Calculated properties

Pd2Cd3HgAl2 (No. 6) | MACE-MPA-0 (machine-learned potential) | volume per atom 19.5 Å^3/atom
Cd3Zn2S3TeSe (No. 1) | HSEsol (remark: doubtful: it includes the strain energy of another functional's geometry) | ΔE_mix vs. Cm Cd3Zn2S3Se2 and Cm Cd3Zn2S3Te2 2.750 meV atom⁻¹
Sr3As2O8 (R-3m) | SCAN | calculated largest energy gap near the Fermi level 4.886 eV | calculated energy separation between the highest filled and lowest empty states 4.886 eV
rocksalt PbS(001), 5.9-Å-thick slab | HSEsol | calculated E_gap 2.21 eV; vs experiment: bulk PbS (NaCl type, Fm-3m): band gap = 0.42 eV